First-principles data

crystal & symmetry & method & average volume per atom [Å³/atom] \\
\hline
Bi2 Sb2 Se3 & R-3m, No. 166 & vdW-DF3-opt2 & 29.5 \\